## gas-phase dissociative ionization e⁻ + Me-amd → CH3NC(CH3)NCH2⁺ + H + 2 e⁻, parent molecule: the neutral radical of the N,N'-dimethylacetamidinato ligand
PBE0-D3(BJ)//ωB97X-D3(BJ) results
remark: not checked against measurements
thermochemical threshold at 0 K: 9.99 eV

## electron-impact ion-pair formation from gas-phase PtBr2(CO) giving PtBr(CO)⁺ and Br⁻
B2GP-PLYP-D3(BJ)//ωB97X-D3(BJ) results
remark: not checked against measurements
thermochemical threshold at 0 K: 8.55 eV

## gas-phase dissociative electron attachment e⁻ + LaMe2 → LaMe⁻ + CH3
r2SCAN-D4//ωB97X-D3(BJ) results
remark: not checked against measurements
thermochemical threshold at 0 K: 1.78 eV

## the gas-phase dissociative electron attachment e⁻ + CH2FCF2 → CF2 + CH2F⁻, parent molecule: 1,1,2-trifluoroethyl radical
PBE0-D3(BJ)//ωB97X-D3(BJ) results
remark: not checked against measurements
thermochemical threshold at 0 K: 2.61 eV

## gas-phase dissociative ionization e⁻ + Ge(vinyl)2 → Ge(vinyl) + C2H3⁺ + 2 e⁻
r2SCAN-D4//ωB97X-D3(BJ) results
remark: not checked against measurements
thermochemical threshold at 0 K: 11.76 eV

## Br-atom loss on electron ionization of gaseous BClBr (products: BCl⁺ + Br + 2 e⁻)
ωB97M-V//ωB97X-D3(BJ) results
remark: not checked against measurements
thermochemical threshold at 0 K: 12.45 eV

## gas-phase dissociative ionization e⁻ + Si(NH2)(NMe2)2 → Si(NH2)(NMe2)⁺ + NMe2 + 2 e⁻
B2GP-PLYP-D3(BJ)//ωB97X-D3(BJ) results
remark: not checked against measurements
thermochemical threshold at 0 K: 9.67 eV

## gas-phase dissociative ionization e⁻ + SnF(dmamp) → SnF + dmamp⁺ (rearranged) + 2 e⁻, dmamp: 1-dimethylamino-2-methyl-2-propoxo
B2GP-PLYP-D3(BJ)//ωB97X-D3(BJ) results
remark: not checked against measurements
thermochemical threshold at 0 K: 9.07 eV

## SiFClBr⁻ formation by electron attachment to gas-phase SiFClBr2 with loss of a neutral bromine atom
PBE0-D3(BJ)//ωB97X-D3(BJ) results
remark: not checked against measurements
thermochemical threshold at 0 K: 1.13 eV

## ionizing electron–RuCl3(OH) collision in the gas phase that yields the RuCl3 cation, a neutral OH fragment and 2 free electrons
ωB97M-V//ωB97X-D3(BJ) results
remark: not checked against measurements
thermochemical threshold at 0 K: 12.29 eV

## the gas-phase dissociative electron attachment e⁻ + HfF(NH2) → HfF⁻ + NH2
r2SCAN-D4//ωB97X-D3(BJ) results
remark: not checked against measurements; the spin-orbit correction may lower a closed shell slightly too much
thermochemical threshold at 0 K: 4.08 eV

## gas-phase dissociative electron attachment e⁻ + SiH2(NsBu2) → SiH2 + NsBu2⁻
ωB97M-V//ωB97X-D3(BJ) results
remark: not checked against measurements
thermochemical threshold at 0 K: 1.94 eV

## gas-phase dissociative electron attachment e⁻ + InH2(OSiMe3) → InH2⁻ + OSiMe3
ωB97M-V//ωB97X-D3(BJ) results
remark: not checked against measurements
thermochemical threshold at 0 K: 2.76 eV

## gas-phase electron-impact dissociative ionization Mo(CO)2(NH3) + e⁻ → CO⁺ + Mo(CO)(NH3) + 2e⁻
CCSD(T)//ωB97X-D3(BJ) results
remark: not checked against measurements; some of this molecule's thresholds have a large triples correction; a ground state's spin is unsure
thermochemical threshold at 0 K: 15.93 eV

## gas-phase dissociative electron attachment e⁻ + InPhCl2 → InCl2⁻ + Ph
B2GP-PLYP-D3(BJ)//ωB97X-D3(BJ) results
remark: not checked against measurements
thermochemical threshold at 0 K: -0.16 eV

## the gas-phase dissociative ionization e⁻ + GeH2(AsH3) → GeH(AsH3)⁺ + H + 2 e⁻
r2SCAN-D4//ωB97X-D3(BJ) results
remark: not checked against measurements
thermochemical threshold at 0 K: 9.78 eV

## electron-impact ion-pair formation from gas-phase ZrF(NH2) giving Zr(NH2)⁺ and F⁻
r2SCAN-D4//ωB97X-D3(BJ) results
remark: not checked against measurements; a ground state's spin is unsure
thermochemical threshold at 0 K: 9.46 eV

## gas-phase dissociative ionization e⁻ + SbH2(OMe) → SbH2⁺ + OCH3 + 2 e⁻
B2GP-PLYP-D3(BJ)//ωB97X-D3(BJ) results
remark: not checked against measurements
thermochemical threshold at 0 K: 11.35 eV

## gas-phase dissociative electron attachment e⁻ + SbH2(vinyl) → SbH(vinyl) + H⁻
r2SCAN-D4//ωB97X-D3(BJ) results
remark: not checked against measurements
thermochemical threshold at 0 K: 1.93 eV

## gas-phase ion-pair formation e⁻ + MeNHNH2 → CH3NHNH⁺ + H⁻ + e⁻, parent molecule: methylhydrazine
CCSD(T)//ωB97X-D3(BJ) results
remark: not checked against measurements
thermochemical threshold at 0 K: 9.63 eV

## Ru(PH3)⁻ + CO channel of dissociative attachment to Ru(CO)(PH3) in the gas phase
r2SCAN-D4//ωB97X-D3(BJ) results
remark: not checked against measurements; a ground state's spin is unsure
thermochemical threshold at 0 K: 1.68 eV

## the gas-phase dissociative electron attachment e⁻ + SnEt2Cl2 → SnEt2Cl⁻ + Cl
ωB97M-V//ωB97X-D3(BJ) results
remark: not checked against measurements
thermochemical threshold at 0 K: 1.78 eV

## the gas-phase dissociative electron attachment e⁻ + InMe2(OCH2CF3) → InMe2 + OCH2CF3⁻
B2GP-PLYP-D3(BJ)//ωB97X-D3(BJ) results
remark: not checked against measurements
thermochemical threshold at 0 K: 1.26 eV

## the gas-phase dissociative ionization e⁻ + YCl3(NHMe2) → YCl2(NHMe2)⁺ + Cl + 2 e⁻
r2SCAN-D4//ωB97X-D3(BJ) results
remark: not checked against measurements
thermochemical threshold at 0 K: 11.10 eV